formula & space group & functional & remark & hole conductivity effective mass (directional harmonic mean) [m0] \\
\hline
Li$_2$Sc$_2$TeSe$_3$ & No. 160 & revPBE & - & 0.871 \\
InAlO$_3$ & No. 161 & GGA-PBEsol & doubtful & 2.712 \\